In2O3 in the amorphous phase, H atom (neighbours In at 2.04 Å (which has 5 O), In at 2.08 Å (4 O), In at 2.44 Å (5 O); nearest O at 2.65 and 2.69 Å) at an O vacancy holding one H (charge +1; as H on metal; the missing O was bonded to 4 In; nearest metals In at 2.2 Å, In at 2.3 Å, In at 2.3 Å, In at 2.6 Å and In at 3.9 Å) / LAK on r²SCAN geometries (remark: such values missed their lab check, which had only other elements; a learned potential made the glass) / ²H NMR quadrupolar coupling parameter C_Q -0.027 MHz / quadrupolar asymmetry parameter ηQ 0.46
In(CH3)(NH2)2 + NH3 → In(NH2)3 + CH4 (gas-phase protonolysis) / PW6B95-D3(BJ)//ωB97X-D3(BJ) / heat of reaction ΔH at 298 K -22.4 kJ mol⁻¹
[Ce(C2H6O7P2)(H2O)6]⁺ in aqueous solution, capped square antiprismatic, doublet, ligand bound by 1 alcohol OH and 2 phosphoryl O, protonated at coordinated alcohol O and phosphoryl O ×2; ligand, in any protonation state: 1-hydroxyethane-1,1-diphosphonate / B3LYP-D4/C-PCM with no outer waters / O-H bond distance (most positive H) 0.973 Å / zero-point energy 655.9 kJ mol⁻¹ / coordination number of Ce 9
an adlayer of C2H5 on Al/Ru-terminated RuAl(110), 1.01 nm² cell / RPBE//rev-vdW-DF2 (remark: not checked against measurements) / mean formation energy per adsorbate at 1.0 per nm², against CH4(g) and H2(g) 1.69 eV / mean formation energy per adsorbate at 2.0 per nm², against CH4(g) and H2(g) 1.68 eV / mean formation energy per adsorbate at 3.0 per nm², against CH4(g) and H2(g) 1.70 eV / mean formation energy per adsorbate at 3.9 per nm², against CH4(g) and H2(g) 1.71 eV / mean formation energy per adsorbate at 4.9 per nm², against CH4(g) and H2(g) 1.95 eV / mean formation energy per adsorbate at 5.9 per nm², against CH4(g) and H2(g) 2.06 eV
wurtzite ZnO (P63mc), Na on Zn's site next to S on O's site, in its lowest form at each charge / HSE06 (remark: not checked against measurements) / (+3/+1) charge transition level above the VBM at -1.5% hydrostatic volume change 0.770 eV / (+3/+1) charge transition level above the VBM at +1.5% hydrostatic volume change 0.891 eV / defect level E(+3/+1) − Ev, (001) biaxial strain of -2% 0.762 eV / defect level E(+3/+1) − Ev, (001) biaxial strain of +2% 0.906 eV / thermodynamic transition level (+3/+1) relative to the valence band maximum, uniaxial stress along [100] giving -1% strain, energetically preferred orientation 0.781 eV / thermodynamic transition level (+3/+1) relative to the valence band maximum, uniaxial stress along [100] giving +1% strain, energetically preferred orientation 0.806 eV
bare Co(0001) surface, ordered monolayer of the phosphonic acid C12H11O3P (R-PO(OH)2 → RPO3H* + ½ H2, R = biphenyl-4-yl), grafting density 3.81 molecules/nm², 2 per simulation cell / rev-vdW-DF2 (remark: this kind of calculation missed its lab check; such changes were mostly too negative) / ΔΦ -2.36 eV
amorphous In-Ga oxide (In:Ga = 1:2), O atom (bonded to 1 In and 2 Ga; 3.00 Å from the defect) at an O vacancy holding one H (charge +1; as H on metal; the missing O was bonded to 1 In and 2 Ga; nearest metals Ga at 1.9 Å, In at 2.2 Å, Ga at 2.3 Å, Ga at 3.1 Å and Ga at 3.7 Å) / LAK on r²SCAN geometries (remark: such values missed their lab check; a learned potential made the glass) / ¹⁷O quadrupole coupling C_Q (eQV_zz/h) 5.63 MHz
the gas-phase ligand exchange TaHF4 + SiH4 → TaH2F3 + SiH3F / r²SCAN-D4//ωB97X-D3(BJ) (remark: not checked against measurements) / H(TS) − H(separated reactants) at 298 K on the singlet (S = 0) surface 77.4 kJ mol⁻¹